1. R-3c Zr3O(10-11) on a Cmce LaOS(110) substrate: r²SCAN+rVV10 with HSE06 band edges (remark: this method failed a lab check: a barrier's change between two metals on one substrate) n-type Schottky barrier 0.733 eV, p-type Schottky barrier 1.78 eV
2. Fd-3m YPt2(110) on a Fm-3m GeTe(111) substrate, lattice match 2: r²SCAN+rVV10 with HSE06 band edges (remark: this method failed a lab check: a barrier's change between two metals on one substrate) n-type Schottky barrier 0.362 eV, p-type Schottky barrier -0.0808 eV
3. Fm-3m Au(100) on a Pnma SrSnO3(010) substrate: r²SCAN+rVV10 with HSE06 band edges (remark: this method failed a lab check: a barrier's change between two metals on one substrate) n-type Schottky barrier 1.27 eV, p-type Schottky barrier 2.30 eV
4. Os/Ge(111) Schottky junction: r²SCAN with HSE06 band edges n-type Schottky barrier 0.335 eV, p-type Schottky barrier 0.318 eV [experiment: Os on Ge: Schottky barrier for electrons = 0.4 eV (300 K, n-type)]